First-principles data

| Compound | Space group | System | Method | Remark | Result |
|---|---|---|---|---|---|
| InO3Sb | Pna2_1 | - | PBEsol0 | - | calculated smallest direct gap 4.486 eV |
| Bi2Cl2STe | P3m1 | - | optPBE-vdW | - | lowest optical phonon at the zone centre (negative if imaginary) 18.50 cm⁻¹ |
| ordered RbNaSe0.5Te0.5 | P4mm | - | r²SCAN | - | volume 34.2 Å³/atom |
| KNaS | P4/nmm | - | mBEEF | - | volume 27.8 Å³/atom |
| Au6ScZr | P4/mmm | on the lattice of ScZrRh6 | vdW-DF3-opt1 | - | density of states within about 0.2 eV of the Fermi level 0.867 states/eV per atom |
| Ni3Sn | I4/mmm | -2% biaxial strain in the (110) plane | PET-MAD-S 1.6 (machine-learned potential) | - | energy relative to the unstrained cell 8.681 meV/atom; mean in-plane stress, positive in tension -5.511 GPa |
| AlCa2Si | Cmcm | - | GGA-PBEsol | - | density of states within about 0.2 eV of the Fermi level 0.526 states/eV per atom; shear modulus (Hill average) 34.49 GPa; Young's modulus (Hill average) 84.69 GPa; Poisson's ratio (Hill average) 0.228; longitudinal speed of sound in a polycrystal 6.282 km/s; transverse speed of sound in a polycrystal 3.730 km/s |
| AuCu2SbS4 | I-42m | -1% uniaxial strain along [001] | GGA-PBEsol | without LO-TO splitting | highest zone-center phonon 307 cm-1 |
| Cu4InMn | F-43m | - | r²SCAN | - | formation energy -0.06 eV/atom |
| ordered In0.5Ga0.5P0.5Sb0.5 | Pmm2 | - | HSE | - | calculated smallest direct gap 0.561 eV |
| ZrAg2In | P2/m | - | vdW-DF | - | formation energy -0.04 eV/atom |
| N2ScY | P4/nmm | - | DFT-LDA | - | elastic constant C44 142.5 GPa; Poisson's ratio (Hill average) 0.201; longitudinal speed of sound in a polycrystal 8.526 km/s; transverse speed of sound in a polycrystal 5.218 km/s; elastic Debye temperature 739.9 K |
| Co2NiRuSi8 | P4/mmm | - | GFN1-xTB (tight binding) | doubtful: it relaxed to a cell whose proportions differ from the given one's by over 8% | bulk modulus 132 GPa |
| C2Sc2V | C2/c | - | r²SCAN | - | volume 13.6 Å³/atom |
| HfNi5 | Cmmm | +3% biaxial strain in the (100) plane | rev-vdW-DF2 | doubtful: the average over energy may be far from the value at the Fermi level itself, and can even change the other way | density of states within about 0.2 eV of the Fermi level 1.020 states/eV per atom |
| Mo2Si6V | C222 | - | PET-OMat-S (machine-learned potential) | - | shear modulus (Hill average) 140.2 GPa; Young's modulus (Hill average) 338.4 GPa; Poisson's ratio (Hill average) 0.207; longitudinal speed of sound in a polycrystal 8.149 km/s; transverse speed of sound in a polycrystal 4.955 km/s; elastic Debye temperature 688.1 K |